## amorphous In-Ga-O with In:Ga = 1:5, O atom (bonded to 3 Ga; 2.56 Å from the defect) at an O vacancy holding one H (charge -1; as H on metal; the missing O was bonded to 4 Ga; nearest metals Ga at 1.4 Å, Ga at 1.8 Å, Ga at 2.3 Å, Ga at 2.5 Å and Ga at 3.3 Å)
DFT-r2SCAN results
remark: not checked against measurements; a learned potential made the glass; it may ionize in a larger cell; metals trap two of the electrons, and in HSE06 such forms are almost never as stable as charge +1; without the cell's charged background, about 0.2 eV higher per unit of positive charge; with the core hole its sign may differ
initial-state O 1s core-level shift (CLS) from the mean O binding energy in the defect-free film: -0.53 eV
O 1s BE shift (initial state only, same atom, defective minus pristine): -0.47 eV